## an O vacancy near the interface of amorphous La2O3 on amorphous SiO2, 1.2 Å into the amorphous SiO2 from interface 1, total charge 0, reaction: Si-Si + a free H atom → Si• + H-Si, or a bridge of H
RPBE results
remark: one path at one site in one model; may include a change elsewhere in the stack; not checked against measurements
energy of the transition state relative to the neutral site alone and a free H atom: 0.09 eV
FS energy w.r.t. neutral site + H atom at infinite separation: -1.01 eV

## near-interface V_O, SiO2 on the polar faces of Al0.25Ga0.75N, 5.9 Å into the amorphous SiO2 from interface 1, the metal face, (0001), of Al0.25Ga0.75N against SiO2, total charge 0, reaction: among the atoms of Si-Si + a free H atom, a step that forms Si-H
RPBE results
remark: one path at one site in one model; a more direct path may be much lower; a doubtful saddle; no saddle lies above both ends; not checked against measurements
energy of the transition state relative to the neutral site alone and a free H atom: 0.29 eV